{"compound": "InP₀.₃₇₅As₀.₆₂₅/InP interface, coherently strained to (110)-oriented InP", "method": "HSE06+SOC", "CBO (InP − InP0.375As0.625) [eV]": 0.233, "VBO (InP0.375As0.625 − InP) [eV]": 0.425, "calculated energy gap of InP0.375As0.625 [eV]": 0.726, "calculated energy gap of InP [eV]": 1.384}